DFT results

- gas-phase insertion Si(CH3)3(N(CH3)2) + SiH2 → CH3N(CH3)Si(CH3)2SiH2CH3: transition-state theory with Eckart tunneling on ωB97M-V//ωB97X-D3(BJ) (remark: this method missed its lab check on rates; may be far slower at low pressure) log₁₀ reaction probability per collision (100 °C, high-pressure limit) -10.4, log₁₀ reaction probability per collision (200 °C, high-pressure limit) -9.5, log₁₀ reaction probability per collision (300 °C, high-pressure limit) -8.9, log₁₀ reaction probability per collision (400 °C, high-pressure limit) -8.4
- gas-phase reaction Hf(N(CH3)2)3Cp + SiH3NHSiH3 → Hf(N(SiH3)2)(N(CH3)2)2Cp + HN(CH3)2, second reactant: a molecular model of an imide bridge; surface modeled: silicon nitride: transition-state theory with Eckart tunneling on ωB97M-V//ωB97X-D3(BJ) (remark: not checked against measurements) log₁₀ reaction probability per collision (100 °C, high-pressure limit) -10.2, log₁₀ reaction probability per collision (200 °C, high-pressure limit) -9.7, log₁₀ reaction probability per collision (300 °C, high-pressure limit) -9.4, log₁₀ reaction probability per collision (400 °C, high-pressure limit) -9.1
- TiN (100), bare, reaction [C4H9S]* + ZrCl4 → Cl* + [C4H9S]ZrCl3* at a full inhibitor layer of butanethiol (bound by BuSH → C4H9S* + ½ H2; 5.6 per nm²), less one molecule per cell,, 1.78 nm² cell, gas at 10 Pa: transition-state theory on rev-vdW-DF2//r²SCAN+rVV10 (remark: not checked against measurements; from a constrained structure, not a true saddle; the reference layer relaxed to a lower form; with estimated vibrations) lg of the reactive collision probability at the surface at 250 °C -14.8
- bare (110) face of tungsten, reaction [C2H3O2]* + WCl5 → Cl* + [C2H3O2]WCl4* at a full inhibitor layer of acetic acid (bound by AcOH → C2H3O2* + ½ H2; 7.4 per nm²), 1.48 nm² cell, gas at 10 Pa: transition-state theory on r²SCAN+rVV10 (remark: not checked against measurements; from a constrained structure, not a true saddle; with estimated vibrations) lg of the reactive collision probability at the surface at 400 °C -25.8
- the gas-phase oxidative addition Ru(CO)3 + H2 → RuH2(CO)3: transition-state theory with Eckart tunneling on ωB97M-V//ωB97X-D3(BJ) (remark: this method missed its lab check on rates; in ωB97M-V at 300 °C it's limited by collisions, so only an upper bound; overstated, as the saddle lies below the reactants; may be far slower at low pressure) log₁₀ reaction probability per collision (100 °C, high-pressure limit) 0.0, log₁₀ reaction probability per collision (200 °C, high-pressure limit) 0.0, log₁₀ reaction probability per collision (300 °C, high-pressure limit) 0.0, log₁₀ reaction probability per collision (400 °C, high-pressure limit) 0.0
- bare Pt(111), reaction Mo(PhEt)2 → C16H19Mo* + H* (by C-H scission; Mo(PhEt)2 = bis(ethylbenzene)molybdenum), 1.07 nm² cell, gas at 10 Pa: transition-state theory on r²SCAN+rVV10 (remark: this method missed its lab check on sticking probabilities; a structure isn't fully relaxed; crowded by its periodic images; its electronic state is in doubt; with estimated vibrations) lg of the reactive collision probability at the surface at 250 °C 0.0
- the gas-phase reaction SiCl3(CH2CH2CH3) + SiH3OH → SiCl2(OSiH3)(CH2CH2CH3) + HCl, second reactant: a molecular model of a lone silanol, in its smallest model; surface modeled: silica: transition-state theory with Eckart tunneling on ωB97M-V//ωB97X-D3(BJ) (remark: not checked against measurements; part of the path wasn't followed, so the barrier may be higher) log₁₀ reaction probability per collision (100 °C, high-pressure limit) -14.8, log₁₀ reaction probability per collision (200 °C, high-pressure limit) -13.0, log₁₀ reaction probability per collision (300 °C, high-pressure limit) -11.8, log₁₀ reaction probability per collision (400 °C, high-pressure limit) -11.0
- gas-phase silylation Pt(acac)2 + SiH4 → Pt(SiH3)(acac) + Hacac, Hacac: acetylacetone (enol), acac: acetylacetonate: transition-state theory with Eckart tunneling on ωB97M-V//ωB97X-D3(BJ) (remark: not checked against measurements; a far lower saddle may exist) log₁₀ reaction probability per collision (100 °C, high-pressure limit) -18.2, log₁₀ reaction probability per collision (200 °C, high-pressure limit) -14.9, log₁₀ reaction probability per collision (300 °C, high-pressure limit) -12.8, log₁₀ reaction probability per collision (400 °C, high-pressure limit) -11.3
- amorphous Al2O3 with 7.2 OH per nm², reaction [C5H7O2]* + Mo(C6H6)2 → [C5H7O2]Mo(C6H6)* + C6H6 at a full inhibitor layer of acetylacetone (enol) (bound by Hacac + OH* → C5H7O2* + H2O; 3.6 per nm²), 1.11 nm² cell, gas at 10 Pa: transition-state theory on optB88-vdW//r²SCAN+rVV10 (remark: not checked against measurements; a structure isn't fully relaxed; from a constrained structure, not a true saddle; one patch of a glass that a learned potential made; the slab has a lower form; the top may be a constrained point on the way into the layer; the true top may be higher; with estimated vibrations) lg of the reactive collision probability at the surface at 250 °C -12.5
- amorphous HfO₂ surface with an OH density of 6.7 nm⁻², reaction O-H* + BCl3 → O-BCl2* + HCl, 1.19 nm² cell, gas at 10 Pa: transition-state theory on rev-vdW-DF2//r²SCAN+rVV10 (remark: this method missed its lab check on sticking probabilities; one patch of a glass that a learned potential made; the products lie above the transition state; the saddle covers only an earlier part of the step; with estimated vibrations) lg of the reactive collision probability at the surface at 250 °C 0.0
- NH₂/NH₃-terminated AlN(0001), with NH₂ on 3/4 and NH₃ on 1/4 of the topmost Al atoms, reaction Ru(cymene)(chd) → Ru(cymene)* + chd (Ru(cymene)(chd) = (1,3-cyclohexadiene)(p-cymene)ruthenium), 1.00 nm² cell, gas at 10 Pa: transition-state theory on rev-vdW-DF2//r²SCAN+rVV10 (remark: this method missed its lab check on sticking probabilities; a lower path may exist; an upper limit; from a constrained structure, not a true saddle; the polar slab has an unscreened field; with estimated vibrations) lg of the reactive collision probability at the surface at 250 °C -25.8
- bare (110) face of molybdenum, reaction MoO2Cl2 → MoO2Cl* + Cl*, 1.12 nm² cell, gas at 10 Pa: transition-state theory on rev-vdW-DF2//r²SCAN+rVV10 (remark: this method missed its lab check on sticking probabilities; an upper limit; no saddle was found) lg of the reactive collision probability at the surface at 250 °C 0.0